In6AlAs4Sb3 (R3m, rhombohedral) by PBEsol -> volume per atom 30.6 A^3/atom
CdPbO2 (P4mm, tetragonal) by rev-vdW-DF2 -> volume per atom 17.6 A^3/atom
Nb3WO8 (P2/m, monoclinic), -2% axial strain in the [010] direction by PET-MAD-S 1.6 (machine-learned potential) -> volume per atom 11.5 A^3/atom
YGdO3 (P3m1, trigonal), +2% axial strain in the [1-100] direction by PET-OMat-S+D3(BJ) (machine-learned potential) -> volume per atom 13.8 A^3/atom
Ni2MnTl (Fm-3m, cubic) by PBE -> volume per atom 14.4 A^3/atom
ordered Si0.5Sn0.5 (Pmma, orthorhombic) by SevenNet-l3i5 (machine-learned potential) -> volume per atom 27.3 A^3/atom
AlB3N3P (Cm, monoclinic) by PBEsol -> volume per atom 9.9 A^3/atom
TaNbO5 (Pmn2_1, orthorhombic), +3% axial strain in the [001] direction by PBE -> volume per atom 14.4 A^3/atom